First-principles data

| Crystal | Space group | Case | Functional | Remark | Result |
|---|---|---|---|---|---|
| SiH2(NEt2)2 adsorbed on α-cristobalite SiO2(101) with 4.9 Si-CH3 per nm² | - | coverage 0.61 per nm², intact | r2SCAN+rVV10 | - | shortest adsorbate-surface N(ads)···H(surf) contact (non-bonded) 2.51 Å |
| aqueous complexation reaction [Ru(H₂O)₆]³⁺ + C₂H₄NO₂⁻ = [Ru(C₂H₄NO₂)(H₂O)₄]²⁺ + 2 H₂O | - | ligand, in any protonation state: glycinate | r2SCAN-D4/SMD//B3LYP-D4 with 12 explicit outer waters | the same calculation in ωB97M-V/SMD missed its lab check; the method's mean absolute error on like measurements is 1.9 log units | log10 K_assoc at T = 25 °C 12.7 |
| NbC | Fm-3m | Co migration by the vacancy mechanism, on C's site, paired with a vacancy of C | PBEsol on r2SCAN geometries | not checked against measurements; the ideal crystal is unstable in this method | vacancy–solute binding energy, positive for attraction 0.01 eV |
| amorphous In-Ga-Zn oxide (In:Ga:Zn = 2:1:1) | - | O atom (bonded to 2 In and 1 Zn; 3.03 Å from the defect) at an O vacancy holding one H (charge -1; as H on metal; the missing O was bonded to 4 In; nearest metals In at 1.9 Å, In at 2.4 Å, In at 2.7 Å, In at 2.9 Å and In at 3.5 Å) | HSE06 on r2SCAN geometries | such values missed their lab check; a learned potential made the glass; it may ionize in a larger cell; metals trap two of the electrons, and in HSE06 such forms are almost never as stable as charge +1 | ¹⁷O NMR quadrupolar coupling parameter C_Q 4.93 MHz |
| Si₃Ge:Sb (P-4m2, [Sb] = 7.5×10²⁰ cm⁻³, 6.25% of Ge sites) | - | ordered alloy, periodically repeated neutral dopants, lattice constants fixed at the undoped r2SCAN values, no SOC | TASK on r2SCAN geometries | not checked against measurements; the sampled k-points may miss some valleys | Fermi energy E_F above the conduction-band minimum (CBM) 0.531 eV |
| gaseous TiClBr⁻ | - | quartet, anion of: bromochlorotitanium | ωB97X-D3(BJ) | a ground state's spin is unsure; the ion may have a lower form | mode 1 harmonic frequency (4 modes sorted low to high) 22 cm⁻¹; mode 2 harmonic frequency (4 modes sorted low to high) 27 cm⁻¹; mode 3 harmonic frequency (4 modes sorted low to high) 198 cm⁻¹; mode 4 harmonic frequency (4 modes sorted low to high) 351 cm⁻¹ |
| NH₂/NH-terminated amorphous Si₃N₄ (4.3 NH₂/nm², 4.3 NH/nm²) | - | reaction Co(CO)3(NO) → Co(CO)2(NO)* + CO, 1.16 nm² surface unit cell | ωB97M-V//r2SCAN+rVV10 | not checked against measurements; its edge-sharing tetrahedra may be unusually reactive; its electronic state is in doubt; one patch of a glass that a learned potential made; the slab has a lower form | final-state energy with products adsorbed, relative to reactants at infinite separation -0.31 eV; ΔE, separated reactants → separated products -0.08 eV; ΔE_des (gaseous product) 0.23 eV |
| gas-phase ion-pair formation e⁻ + Ru(allyl)I(CO)3 → Ru(allyl)I(CO)2⁻ + CO⁺ + e⁻ | - | - | ωB97M-V//ωB97X-D3(BJ) | not checked against measurements | reaction threshold energy from thermochemistry at 0 K 13.49 eV |